With r²SCAN, we obtain for Ca$_{2}$Mn$_{2}$CuAs$_{3}$ (P6$_{3}$/mmc, no. 194) a largest atomic moment of 4.03 μB, a magnetisation of 0.00 T and a lead of parallel spins over the best other order of -321 meV per magnetic atom.
With r²SCAN, we obtain for NaCuS$_{2}$ (P4/nmm, no. 129) a volume of 19.7 Å³/atom.